{"formula": "TiN(001)/a-HfO2/TiN(001) MIM structure with 5.2 added oxygen atoms per nm²", "case": "Hf atom (bonded to 5 O at 1.99 to 2.09 Å; 3.5 Å into the amorphous HfO2 from the electrode's outer plane) in a stack", "xc": "r2SCAN ΔSCF", "remark": "atoms' shifts narrowly missed their lab check; one small model of the interface; the stack has a lower, rebuilt form; the oxide's binding energies are probably too high", "EB^F(Hf 4f, solid) − EB^V(Hf 4f, HfF4 gas) [eV]": -8.76}
{"formula": "Si(100)-(2×1), with one H on each dimer atom", "case": "O atom (in C2H5O; bonded to C, and to Si of the surface) of reacted MeCHO (turned into C2H5O (with H from the slab, on Si)), coverage 0.85 per nm²", "xc": "r2SCAN ΔSCF on r2SCAN+rVV10 geometries", "remark": "other products may be lower", "O 1s core ionization energy (relative to the vacuum level of the surface with no adsorbate, calibrated using one experimental peak) [eV]": 536.23}
{"formula": "gas-phase reaction W(OtBu)6 + H2O → W(OH)(OtBu)5 + tBuOH", "xc": "transition-state theory on PBE0-D3(BJ)", "remark": "not checked against measurements; the barrier from the reactants' complex may be much higher", "log10 of the pseudo-first-order rate coefficient (s⁻¹) at 200 °C under 100 Pa of the co-reactant": -17.8, "log10 of the pseudo-first-order rate coefficient (s⁻¹) at 300 °C under 100 Pa of the co-reactant": -14.5, "log10 of the pseudo-first-order rate coefficient (s⁻¹) at 400 °C under 100 Pa of the co-reactant": -12.2}
{"formula": "AlN(0001), with NH2 on three in four of the top Al atoms and NH3 on the rest, carrying the product of N-H* + Mo(NtBu)2(NMe2)2 → N-Mo(NtBu)2(NMe2)* + HNMe2", "case": "reaction Mo(NtBu)2(NMe2)* + H2 → MoH(NtBu)(NHtBu)(NMe2)*, surface cell area 1.00 nm²", "xc": "optB88-vdW//r2SCAN+rVV10", "remark": "not checked against measurements; the polar slab has an unscreened field; the precursor's own reaction is doubtful", "ΔE‡ (from the adsorbed state) [eV]": 1.90, "ETS − E(separated reactants) [eV]": 1.77, "ΔE, separated reactants → adsorbed products [eV]": 0.71}
{"formula": "zinc blende Si0.5Ge0.5", "sg": "F-43m", "case": "fluorine in an interstitial position, an ordered alloy, charge 0, spin 1/2, about Cs symmetry, nucleus: F with 1 Si at 1.64 Å, part of the defect, 2.2 Å from the atom with the most spin", "xc": "HSE06", "remark": "this charge is never the stable one; in a test radical the isotropic part was over 25% off the all-electron value", "a_iso(¹⁹F) [MHz]": 457, "¹⁹F dipolar hyperfine coupling T (A∥ = A_iso + 2T) [MHz]": 16.1}
{"formula": "a free-standing (111) film of 5 cation layers cut from monoclinic (P21/c) HfO2", "case": "with 3 H2O taken up on each face per 49 Å² cell", "xc": "PBEsol on r2SCAN+rVV10 geometries", "remark": "not checked against measurements; sensitive to the arrangement of H", "magnitude of the vacuum potential step across the slab [eV]": 0.00}
{"formula": "gaseous RhH(CO)3", "case": "name: tricarbonylhydridorhodium", "xc": "PBE0-D3(BJ)//ωB97X-D3(BJ)", "remark": "not checked against measurements", "vertical ionization energy [eV]": 8.56, "adiabatic ionization energy (AIE) [eV]": 8.42, "vertical electron affinity EA_v [eV]": 1.02, "electron affinity (adiabatic) [eV]": 1.25, "anion VDE [eV]": 2.20}
{"formula": "bare Cu(111)", "case": "reaction Hf(NO3)4 → HfN4O12* (with its ring open) at a full inhibitor layer of butanethiol (bound by BuSH → C4H9S* + ½ H2; 6.1 per nm²), 1.48 nm² cell", "xc": "optB88-vdW//r2SCAN+rVV10", "remark": "not checked against measurements; a product has no bond to the surface, and might desorb; a surface atom is drawn up, over an unknown barrier", "ΔE, separated reactants → adsorbed products [eV]": 0.02}
{"formula": "wurtzite-type AlN with zinc substituted on 33.3% and tantalum on 16.7% of the cation sites", "case": "no applied stress, one SQS realization with cell contents Al24Zn16Ta8N48", "xc": "r2SCAN", "remark": "not checked against measurements", "a-axis lattice parameter [Å]": 3.232, "unit-cell dimension along the c axis [Å]": 5.087}
{"formula": "gaseous InMe2(NEtMe)", "case": "name: (ethylmethylamido)dimethylindium", "xc": "binary-encounter-Bethe (BEB) theory on Hartree-Fock orbitals with an ωB97M-V threshold", "remark": "not checked against measurements", "total electron ionization (EI) cross-section maximum [Å²]": 20.9, "peak position of the electron-impact ionization cross section [eV]": 75}
{"formula": "aqueous cleavage of the Ti-O bond of Ti(OH)3-OSi(OH)3 (a cluster model of a silicate of Ti) by acid hydrolysis with H3O⁺", "case": "3 additional explicit water molecules, 1 M etchant, hydrolysis", "xc": "r2SCAN-D4/SMD//B3LYP-D4", "remark": "this method missed its lab check; the metal has fewer neighbors than in many solids, so may react far more easily than its film; the metal may hold too few waters; ωB97M-V's barriers on metals are below measured ones; forms with a further bridge, which can be much lower, were left out", "Gibbs energy of activation at 25 °C taken as the largest increase from the reactants or any preceding minimum [kJ mol⁻¹]": 31.7, "log10(k_Eyring/s⁻¹) per bond at 25 °C with 1 mol/L etchant": 7.2}
{"formula": "LiTaO3", "sg": "R3c", "case": "LiNbO3-type structure, in hydrostatic tension", "xc": "RPBE", "remark": "not checked against measurements", "theoretical isotropic tensile strength σth (first peak in true stress) [GPa]": 6.63, "mean linear engineering strain corresponding to the ideal strength [%]": 5}
{"formula": "the gas-phase dissociative ionization e⁻ + SiH(NMe2) → SiH⁺ + NMe2 + 2 e⁻", "xc": "ωB97M-V//ωB97X-D3(BJ)", "remark": "not checked against measurements", "thermodynamic energy threshold E_thr at 0 K [eV]": 11.83}
{"formula": "amorphous oxide of Ga and Zn in the atomic ratio 1:1", "case": "Ga atom (neighbours O at 1.86, 1.91 and 2.07 Å; nearest metal Zn at 3.17 Å; 1.57 Å from the defect) with the most spin in its sphere at an O vacancy (charge +1; the missing O was bonded to 2 Ga and 1 Zn; nearest metals Ga at 1.6 Å, Zn at 2.6 Å, Ga at 2.7 Å, Ga at 3.1 Å and Zn at 3.2 Å)", "xc": "LAK on r2SCAN geometries", "remark": "a learned potential made the glass; this form is never the stable one in HSE06", "spin-up minus spin-down s-electron count in the atomic PAW sphere [electrons]": 0.217, "p component of the local spin magnetization in the PAW sphere [electrons]": 0.116, "atomic d spin population ρd within the PAW radius [electrons]": -0.002}
{"formula": "interstitial hydrogen in amorphous gallium zinc oxide (Ga:Zn = 2:1)", "xc": "HISS", "remark": "a learned potential made the glass; not checked against measurements; in r2SCAN it would probably ionise first at some sites", "standard deviation over sites of the lowest single-hop migration barrier for H moving between metal atoms, charge state -1 [eV]": 0.31}
{"formula": "low-density amorphous InGaZnO4 (4.75 g/cm³)", "case": "Ga atom (bonded to 4 O at 1.79 to 1.89 Å), melt-quench model no. 6, without defects", "xc": "r2SCAN", "remark": "such values missed their lab check; a learned potential made the glass", "NQCC C_Q for Ga-71 [MHz]": -25.1, "quadrupolar asymmetry": 0.56}